DFT results

Formula  Space group  Theory  Result
rhombohedral Rb3BiU3Se8  R-3m, #166  r2SCAN+rVV10  nearest neighbours (U–Se) 2.91 Å; nearest neighbours (Bi–Se) 2.96 Å; nearest neighbours (Rb–Se) 3.43 Å
BaSrBi4  Pm  r2SCAN+rVV10  states at the Fermi level per eV per atom of its element (Ba 5d) 0.092; states at the Fermi level per eV per atom of its element (Sr 4d) 0.071; states at the Fermi level per eV per atom of its element (Bi 6s) 0.015; states at the Fermi level per eV per atom of its element (Bi 6p) 0.19
monoclinic La4Cu2In5  P2/m, #10  r²SCAN  width of hyperbolic range 0.00 eV; mean interband ε2 from 800 to 2500 nm 37
monoclinic K2MnPO3F4  P2_1/c, #14  r2SCAN+U  field gradient Vzz (P) 7.93 ×10²¹ V/m²; field gradient's asymmetry (P) 0.54